monoclinic Al2In5Sb7 (Cm, monoclinic), gallium replacing aluminum (GaAl) (site 1 of 2), 1 in 6; HSE06 hybrid DFT (remark: doubtful: it includes the strain energy of another functional's geometry); energy of substitution 0.12 eV
orthorhombic lanthanum cuprate (La2CuO4) (Cmce, orthorhombic), lead replacing lanthanum (PbLa), 1 in 8; r2SCAN+SOC (remark: doubtful: it includes the strain energy of another functional's geometry); energy of substitution 6.60 eV
stannite Cu2ZnGeS4 (I-42m), Co substituting for Ge, 1 in 4; DFT (PBEsol) (remark: doubtful: the moment doesn't fit the electron count, so bands are partly filled on this k-mesh); total spin moment per cell 2.111 Bohr magnetons; largest local magnetic moment (spin contribution) 1.483 Bohr magnetons
tetragonal Al3CuPt4Sr2 (P-4m2, tetragonal), neutral antisite aluminum on the platinum sublattice (AlPt) (site 2 of 3), 30-atom cell, from the pure elements; MACE-MPA-0 (machine-learned potential); formation enthalpy 1.70 eV
cubic Mg2Sr6N (Fm-3m, cubic), neutral strontium vacancy (VSr), 36-atom cell; DFT (PBEsol); D(E) averaged from about 0.4 eV below to about 0.4 eV above E_F 0.966 states/eV per atom
rhombohedral Sn2Mo3V3 (R32, rhombohedral), neutral antisite molybdenum on the tin sublattice (Mo_Sn), 32-atom cell, from the pure elements; r2SCAN+SOC (remark: doubtful: it includes the strain energy of another functional's geometry); formation enthalpy 0.59 eV
tetragonal Zn2AcPN4 (I-42m, tetragonal), oxygen replacing nitrogen (ON), 1 in 16; HSE06 hybrid DFT; calculated largest E_g near the Fermi energy 2.406 eV; calculated highest occupied to lowest unoccupied eigenvalue gap 0.000 eV
hexagonal In2MnZr6 (P-62m, hexagonal); PET-OMat-S (machine-learned potential); arithmetic mean of the Voigt and Reuss shear moduli 41.22 GPa; E_VRH 107.5 GPa; elastic modulus C11 144.0 GPa; elastic modulus C12 68.01 GPa; elastic modulus C13 67.64 GPa; elastic modulus C33 130.7 GPa